| formula | space group | method | remark | theoretical E_gap [eV] |
|---|---|---|---|---|
| Ag4CuCl8 | C2/m | r2SCAN+rVV10 | - | 0.00 |
| PbS2 | I4/mcm | GW (G0W0 from HSE06) | - | 0.84 |
| CaPd3In5 | Cmcm | r²SCAN | - | 0.00 |
| Mn9Fe2N8 | C2/m | HSE | - | 0.00 |
| NaCeAgS3 | P21/m | HSE | - | 1.68 |
| Tl3PaPu2S6 | C2/m | r2SCAN+rVV10 | - | 0.00 |
| Sc2FeRh5 | Pbam | r²SCAN | - | 0.00 |
| Ca2NdBiO6 | R3 | HSE | 4f levels left out | 3.66 |